DFT results

r2SCAN+D3(BJ) predicts that the (100) face of Rb2PdH4 [P42/mnm] (11.6 Å film) has an ionization energy of 4.53 eV. r2SCAN+D3(BJ) predicts that a sheet of WMoSe2Te2 [Cm] (1 layer) has a conduction band minimum below the vacuum level of 3.86 eV.